Simulation summary

According to DFT (PBEsol), monoclinic PbSnBaO3 [Cc] has a CBM effective mass of 0.74 m0.